DFT results

1. tetragonal Ba3LaO12Ti4 (space group P4/mmm, no. 123), substitutional Sr impurity at the Ba site (Sr(Ba)) (site 2 of 3), 1 in every 6 substituted: HSE06 (remark: doubtful: it includes the strain energy of another functional's geometry) substitution energy E_sub -0.36 eV
2. monoclinic MgNi9Y2 (space group C2/m, no. 12), substitutional Hf impurity at the Y site (Hf(Y)), 1 in every 6 substituted: PBEsol substitution energy E_sub -0.20 eV
3. tetragonal Rh6TaV (space group P4/mmm, no. 123), substitutional Ti impurity at the Ta site (Ti(Ta)), 1 in every 4 substituted: PET-OMat-S (machine-learned potential) substitution energy E_sub -0.23 eV
4. L12 FePd3 (space group Pm-3m), Ru substituting for Fe, 1 in 8: PET-OMat-S (machine-learned potential) substitution energy E_sub 1.27 eV
5. monoclinic AuCsPRb (space group P2_1/m, no. 11), substitutional Ba impurity at the Rb site (Ba(Rb)), 1 in every 8 substituted: LDA (remark: doubtful: it includes the strain energy of another functional's geometry) substitution energy E_sub -0.35 eV
6. Cu2Cr3TaS8 (space group P2/m), Al substituting for Cr (site 2 of 2), 1 in 6: PBEsol (remark: not the ground state) substitution energy E_sub -0.70 eV
7. trigonal PbS2Zn (space group P3m1, no. 156), substitutional P impurity at the S site (P(S)) (site 4 of 4), 1 in every 16 substituted: r²SCAN+rVV10 substitution energy E_sub 1.32 eV
8. shandite-type In2Ni3Se2, substitutional Al impurity at the Ni site (Al(Ni)), 1 in every 12 substituted: r²SCAN+rVV10 substitution energy E_sub 0.17 eV
9. monoclinic Ge2Si3Sn (space group Cm, no. 8), substitutional Bi impurity at the Sn site (Bi(Sn)) (next to 4 Ge), 1 in every 6 substituted: r2SCAN (remark: doubtful) substitution energy E_sub 1.04 eV
10. hexagonal AlC2Nb4Sn (space group P-6m2, no. 187), substitutional B impurity at the C site (B(C)), 1 in every 8 substituted: PBEsol substitution energy E_sub 0.27 eV
11. tetragonal GeNi5Si (space group P4/mmm, no. 123), substitutional Ga impurity at the Ge site (Ga(Ge)), 1 in every 4 substituted: LDA (remark: doubtful: it includes the strain energy of another functional's geometry) substitution energy E_sub -0.16 eV
12. CdSiP2 (space group I-42d), Pd substituting for Cd, 1 in 10: HSE06 substitution energy E_sub 0.47 eV